- TiSi₂(111) surface reaction Si₃H₈* → SiH₃SiH₂SiH₂* + H* (C54 structure, Si-terminated slab, 10.3 at./nm² of preadsorbed Cl), supercell area of 1.36 nm²: optB88-vdW//rev-vdW-DF2 (remark: the same calculation in rev-vdW-DF2 missed its lab check on clean surfaces' barriers; the surface itself rearranges; the layer rearranges into a lower form than its reference; an adsorbed state may be short-lived; it may split as it lands; the layer has a lower arrangement that the search missed; counts from the reactant's rearranged layer; the top may be too high, as its layer is in a higher form than the reactant's; may include a further rebuilding of the surface) activation barrier from the adsorbed reactant 2.18 eV
- the reaction CH3C(C)CH2* → CH3C(C)CH* + H* on Rh(111): RPBE//rev-vdW-DF2 activation barrier from the adsorbed reactant 0.61 eV
- CHCHCHCO* dissociation to CHCHCHC* + O* at the (111) surface of copper: r2SCAN+rVV10//rev-vdW-DF2 (remark: the same calculation in rev-vdW-DF2 missed its lab check) activation barrier from the adsorbed reactant 1.47 eV
- reaction Si(CH3)(OC(CH3)(CHC(CH3)(O)))* → acac* + SiCH3* on Ir(111), acac: acetylacetonate: RPBE//rev-vdW-DF2 activation barrier from the adsorbed reactant 0.59 eV
- decomposition of surface-bound cyclo[CH(SiH)CHCHCHCH] to surface cyclopentadienyl and surface SiH on Mo₃Si(110) terminated by Si: RPBE//rev-vdW-DF2 activation barrier from the adsorbed reactant 0.88 eV
- the reaction OSiO* → SiO* + O* on Co/Si-terminated CoSi(100): RPBE//rev-vdW-DF2 activation barrier from the adsorbed reactant 0.96 eV
- fragmentation of surface-bound CH₃C into surface-bound CH₃ and a carbon adatom on the nickel-terminated (100) face of delta-Ni₂Si (axes chosen so that b < a < c): RPBE//rev-vdW-DF2 activation barrier from the adsorbed reactant 1.21 eV
- the reaction O2* → 2 O* on Ru(0001) precovered with 1.3 (Cp) per nm², 1.59 nm² cell: optB88-vdW//rev-vdW-DF2 (remark: the same calculation in rev-vdW-DF2 missed its lab check on clean surfaces' barriers; an adsorbed state may be short-lived; it may split as it lands) activation barrier from the adsorbed reactant 0.00 eV